Compound & System & Theory & Remark & Result \\
\hline
180° domain wall on the (21-30) plane in wurtzite ZnO & IDB* domain wall, kink-to-kink distance 2½ cells, elementary step carried by the kinks already present & r²SCAN & not checked against measurements & domain wall energy density 189 mJ/m²; domain-wall migration barrier per unit area 87.4 mJ/m²; ΔP across the domain wall 169.3 μC/cm² \\
180° domain wall on (100) in polar orthorhombic (Pca21) HfO2 & with the tetragonal pattern reversed and the polar layers in register, strained across the polar axis by +1.5% along a and 0% along b & HSE06 on r²SCAN+rVV10 geometries & not checked against measurements & domain wall energy density 353.2 mJ/m²; coherent wall-motion barrier per step with O passing through the cation plane 28.0 mJ/m² \\
180° domain wall on the (21-30) plane in wurtzite Al0.750Sc0.250N & stepped IDB* (a kink each 2½ cells), propagating through movement of those kinks, one randomly drawn configuration (216 sites) & LDA on r²SCAN+rVV10 geometries & not checked against measurements & domain wall energy density 231 mJ/m² \\
180° domain wall on the (31-40) plane in wurtzite InN & kinked IDB*, kink spacing 3½ cells, migrating by kink motion, -4% biaxial strain perpendicular to the polar axis & LDA on r²SCAN+rVV10 geometries & not checked against measurements; one structure has almost no gap & domain wall energy density 311.3 mJ/m²; domain-wall migration barrier per unit area 166.1 mJ/m² \\